Computed values

Formula; Symmetry; Method; Remark; Result
In2AlO2; P-3m1; r²SCAN; -; average volume per atom 15 A^3/atom
Zn3Ga2Te4; Pmm2; r2SCAN+rVV10 with independent particles and HSE06's gap, where absorption reaches 1 per μm; 0.48 eV above the gap; photon energy at which the absorption coefficient reaches 1 μm⁻¹ 1.08 eV
Sr8Be2GeSi5B4O28; P2; r²SCAN; without LO-TO splitting; highest optical phonon frequency at Γ 1432 cm^-1
Sn2Se3 (101) surface; Pnma; r2SCAN+rVV10; -; surface formation energy 0.3 J m-2
ZnInAl2As3Se; Pmm2; HSE; -; "calculated Eg^dir 1.73 eV; calculated SOC-corrected band gap 1.64 eV; crystallographic density Dx 4.60 g/cm^3; signed distance to the hull of all other phases (positive above) 32 meV/atom"
antiperovskite Lu3InN; -; r²SCAN; -; formation enthalpy -1.1 eV atom⁻¹
ordered Sb2Se2.25S0.75 (001) surface; P-1; r2SCAN+rVV10; -; surface formation energy 0.2 J m-2
half-Heusler LiAuSb; -; r²SCAN; -; intrinsic resistivity at 300 K 12 uOhm cm
ZnAlGeN3; C2221; r²SCAN; -; "crystallographic density Dx 5.20 g/cm^3; signed distance to the hull of all other phases (positive above) 16 meV/atom; atomisation energy per atom 4.62 eV atom⁻¹"
SrW4C4; I4/m; r²SCAN; -; average volume per atom 13 A^3/atom
LiSr2InB4O10; P21/c; r²SCAN; -; formation enthalpy -2.7 eV atom⁻¹
In3AsTe3; Cm; r2SCAN+rVV10; -; "crystallographic density Dx 5.68 g/cm^3; signed distance to the hull of all other phases (positive above) 9 meV/atom; atomisation energy per atom 3.04 eV atom⁻¹"